Calculated properties

Formula & Symmetry & System & Theory & Remark & Result \\
\hline
CoIrSi$_2$ & P2$_1$, monoclinic & +2% strain along the [100] axis, no transverse cell relaxation & PET-OMat-S (machine-learned potential) & - & total energy per atom referenced to zero strain 4.685 meV/atom; uniaxial stress (tension positive) 5.848 GPa \\
MoNb$_3$S$_7$Se & P3m1, trigonal & biaxial ε$_∥$ = +1%, (0001) plane & LDA & - & total energy per atom referenced to zero strain 2.828 meV/atom; mean biaxial stress (tension positive) 2.417 GPa \\
Cl$_6$InLiTl$_2$ & P$\bar{3}$m1, trigonal & +2% strain along the [0001] axis, no transverse cell relaxation & GGA-PBE & - & total energy per atom referenced to zero strain 0.647 meV/atom; uniaxial stress (tension positive) 0.476 GPa \\
AlGaNP & P3m1, trigonal & uniaxially strained by +3% along [0001] & GGA-PBEsol & - & total energy per atom referenced to zero strain 9.399 meV/atom; uniaxial stress (tension positive) 6.650 GPa \\
Ge2SbGaTe5 & P3m1 & -4.5% biaxial strain in the (0001) plane, other dimensions held & LDA & - & total energy per atom referenced to zero strain 44.67 meV/atom; mean biaxial stress (tension positive) -6.667 GPa \\
In4Ga2As3Sb3 & C2 & +1.2% uniaxial strain along [001] & PET-OMAD-S+D3(BJ) (machine-learned potential) & - & total energy per atom referenced to zero strain 0.506 meV/atom; uniaxial stress (tension positive) 0.498 GPa \\
Al$_4$Mg$_3$ & C2/m, monoclinic & +2% (001) biaxial strain, out-of-plane dimension fixed & GGA-PBE & doubtful: it includes the strain energy of another functional's geometry & total energy per atom referenced to zero strain -7.928 meV/atom \\
Ga$_2$O$_7$PSc & Cm, monoclinic & uniaxially strained by +0.75% along [010] & PET-OMat-S (machine-learned potential) & - & total energy per atom referenced to zero strain 0.232 meV/atom; uniaxial stress (tension positive) 0.816 GPa \\